Task: estimate the HSE06 result for the (010) surface plane of monoclinic Ca₅As₄P₄ (space group C2/m) (12.1 Å thin film).
Answer: surface energy per unit area 0.6 J/m^2

Task: estimate the r2SCAN+rVV10 result for the (001) surface plane of monoclinic GeO₂ (space group C2/m) (15.1 Å thin film).
Answer: surface energy per unit area 0.9 J/m^2

Q: What does GAM give for the (010) surface plane of monoclinic Ga₂Ti₂O₇ (space group P2₁/c) (9.8 Å thin film) (remark: doubtful: it includes the strain energy of another functional's geometry)?
A: The surface energy per unit area is 0.7 J/m^2.

Q: What does HSEsol give for the (11-20) surface of KLi2LuSb2 (space group P-3m1) (11.5 Å film) (remark: doubtful: it includes the strain energy of another functional's geometry)?
A: The surface energy per unit area is 0.5 J/m^2.

Q: What does PBEsol give for the (0001) surface plane of hexagonal Rb₂KAs (space group P6₃/mmc) (10.7 Å thin film)?
A: The surface energy per unit area is 0.2 J/m^2.

Q: What does SevenNet-l3i5 (machine-learned potential) give for the (010) surface of Ca3Pd4Sn2 (space group C2/m) (4.5 Å film)?
A: The surface energy per unit area is 0.6 J/m^2.

Task: estimate the HSE06 result for the (100) surface plane of orthorhombic Au₅Cu (space group Cmmm) (9.8 Å thin film) (remark: doubtful: it includes the strain energy of another functional's geometry).
Answer: surface energy per unit area 1.1 J/m^2

Q: What does HSE06 give for the (110) surface plane of tetragonal Au₃Cu₂ (space group I4/mmm) (4.0 Å thin film) (remark: doubtful: it includes the strain energy of another functional's geometry)?
A: The surface energy per unit area is 1.1 J/m^2.
Experiment gives Cu0.4Au0.6 (alloy) a mean surface energy of 0.91 J/m² (1123 K).

Q: What does r2SCAN give for the (001) surface plane of orthorhombic CaMgPd (space group Pnma) (12.6 Å thin film)?
A: The surface energy per unit area is 0.9 J/m^2.

Q: What does WC give for the (11-20) surface plane of hexagonal Ti₂PtCuAl₂ (space group P-6m2) (8.7 Å thin film) (remark: doubtful: it includes the strain energy of another functional's geometry)?
A: The surface energy per unit area is 1.9 J/m^2.

Task: estimate the MACE-MPA-0 (machine-learned potential) result for the (110) surface of PdNiCu (space group I4mm) (3.7 Å film).
Answer: surface energy per unit area 1.5 J/m^2

Q: What does HSE12 give for the (10-10) surface plane of hexagonal Mg₃N₂ (space group P6₃/mmc) (9.0 Å thin film) (remark: doubtful: it includes the strain energy of another functional's geometry)?
A: The surface energy per unit area is 1.4 J/m^2.

Task: estimate the HSE06 result for the (001) surface plane of tetragonal TaNi₄P₂ (space group P4₂/mnm) (8.7 Å thin film) (remark: doubtful: it includes the strain energy of another functional's geometry).
Answer: surface energy per unit area 2.2 J/m^2

Q: What does r2SCAN+D3(BJ)-ATM give for the (110) surface plane of tetragonal RhAg₃Zn₄ (space group P4/mmm) (4.3 Å thin film) (remark: doubtful: it includes the strain energy of another functional's geometry)?
A: The surface energy per unit area is 1.3 J/m^2.

Q: What does HSE06 give for the (100) surface plane of tetragonal CaLa₂Pt₂ (space group P4/mbm) (7.9 Å thin film) (remark: doubtful: it includes the strain energy of another functional's geometry)?
A: The surface energy per unit area is 0.7 J/m^2.

Q: What does WC give for the (110) surface plane of tetragonal ordered Hf₀.₅Zr₂.₅In₂ (space group P4/mmm) (8.8 Å thin film) (remark: doubtful: it includes the strain energy of another functional's geometry)?
A: The surface energy per unit area is 1.5 J/m^2.